Ag2 Sn2 Sr1 (I4/mmm) by DFT (r2SCAN) => N_4d(EF) of Sr in states/(eV·Sr atom) 0.42, N_4d(EF) of Ag in states/(eV·Ag atom) 0.057, N_5s(EF) of Sn in states/(eV·Sn atom) 0.080, N_5p(EF) of Sn in states/(eV·Sn atom) 0.47
Hf1 Se4 U1 (C2/m) by r2SCAN+rVV10 => N_6d(EF) of U in states/(eV·U atom) 0.087, N_5f(EF) of U in states/(eV·U atom) 1.66, N_5d(EF) of Hf in states/(eV·Hf atom) 0.28, N_4p(EF) of Se in states/(eV·Se atom) 0.048
uranium digermanide (Cmmm) by DFT (r2SCAN) => N_6d(EF) of U in states/(eV·U atom) 0.28, N_5f(EF) of U in states/(eV·U atom) 0.94, N_4s(EF) of Ge in states/(eV·Ge atom) 0.018, N_4p(EF) of Ge in states/(eV·Ge atom) 0.18
Al1 Ga8 Sc2 (P4/mmm) by DFT (r2SCAN) => N_3d(EF) of Sc in states/(eV·Sc atom) 0.47, N_4s(EF) of Ga in states/(eV·Ga atom) 0.058, N_4p(EF) of Ga in states/(eV·Ga atom) 0.19, N_3p(EF) of Al in states/(eV·Al atom) 0.11
Ga3 Ir1 Zr3 (Cmcm) by DFT (r2SCAN) => N_4d(EF) of Zr in states/(eV·Zr atom) 0.87, N_5d(EF) of Ir in states/(eV·Ir atom) 0.50, N_4s(EF) of Ga in states/(eV·Ga atom) 0.015, N_4p(EF) of Ga in states/(eV·Ga atom) 0.18
Sc2RhSi3 (Cm) by DFT (r2SCAN) => N_3d(EF) of Sc in states/(eV·Sc atom) 0.87, N_4d(EF) of Rh in states/(eV·Rh atom) 0.44, N_3p(EF) of Si in states/(eV·Si atom) 0.28
Au1 Ca1 Si3 Sr1 (Fmmm) by DFT (r2SCAN) => N_4d(EF) of Sr in states/(eV·Sr atom) 0.14, N_3d(EF) of Ca in states/(eV·Ca atom) 0.15, N_5d(EF) of Au in states/(eV·Au atom) 0.024, N_3p(EF) of Si in states/(eV·Si atom) 0.11
O6 Sb1 Sr2 Zn1 (P2_1/c) by DFT (r2SCAN) => N_4d(EF) of Sr in states/(eV·Sr atom) 0.038, N_3d(EF) of Zn in states/(eV·Zn atom) 0.32, N_5s(EF) of Sb in states/(eV·Sb atom) 0.002, N_5p(EF) of Sb in states/(eV·Sb atom) 0.012, N_2p(EF) of O in states/(eV·O atom) 0.80
Pt4 Zn3 Zr2 (C2/m) by DFT (r2SCAN) => N_4d(EF) of Zr in states/(eV·Zr atom) 0.55, N_5d(EF) of Pt in states/(eV·Pt atom) 0.16, N_3d(EF) of Zn in states/(eV·Zn atom) 0.007
La6 Sb1 Sn2 Te3 (C2/m) by r2SCAN+rVV10 => N_5d(EF) of La in states/(eV·La atom) 0.35, N_4f(EF) of La in states/(eV·La atom) 0.049, N_5s(EF) of Sn in states/(eV·Sn atom) 0.001, N_5p(EF) of Sn in states/(eV·Sn atom) 0.12, N_5s(EF) of Sb in states/(eV·Sb atom) 0.001, N_5p(EF) of Sb in states/(eV·Sb atom) 0.054
Y2 Zn17 (R-3m) by DFT (r2SCAN) => N_4d(EF) of Y in states/(eV·Y atom) 0.65, N_3d(EF) of Zn in states/(eV·Zn atom) 0.005
Mo3 Ta3 W2 (Pmmm) by DFT (r2SCAN) => N_5d(EF) of Ta in states/(eV·Ta atom) 0.30, N_5d(EF) of W in states/(eV·W atom) 0.40, N_4d(EF) of Mo in states/(eV·Mo atom) 0.41